1. LaNiCuSi2 (P4/nmm, #129), (001) plane strained biaxially by +1.5%: LDA density of states within about 0.2 eV of the Fermi energy 0.420 states/eV per atom
2. Ag4Au5Pd (P2/m): r²SCAN+rVV10 formation energy per atom -0.09 eV per atom
3. BaAl2Ga2O7 (P6_3/m, #176): HSE06+BSE RI at 589 nm (incl. excitons) 1.875
4. GdCoPbSi2 (Aem2, #39): HSE06 (remark: doubtful: it includes the strain energy of another functional's geometry) energy relative to the I4mm ordering -56.10 meV per atom
5. VWGe4 (C2/m, #12), (100) plane strained biaxially by -1.6%: r2SCAN density of states within about 0.2 eV of the Fermi energy 0.348 states/eV per atom, energy difference ΔE with respect to the unstrained lattice 9.543 meV per atom, average of the two in-plane principal stresses (tension taken as positive) -6.352 GPa
6. TiAl2 (I4_1/amd, #141), (100) plane strained biaxially by -2.4%: r2SCAN density of states within about 0.4 eV of the Fermi energy 0.402 states/eV per atom, energy difference ΔE with respect to the unstrained lattice 14.97 meV per atom, average of the two in-plane principal stresses (tension taken as positive) -6.437 GPa
7. Sr4PbTe5 (I4/mmm): SevenNet-l3i5 (machine-learned potential) elastic stiffness coefficient c44 10.21 GPa, ν_H 0.288, speed of sound (longitudinal, polycrystalline) 3.169 km/s, S-wave velocity of the polycrystalline material 1.728 km/s, Debye temperature derived from elastic moduli 171.2 K
8. V7Ni (Im-3m, #229): HSE06 (remark: without LO-TO splitting) highest Γ-point phonon frequency 301 cm^-1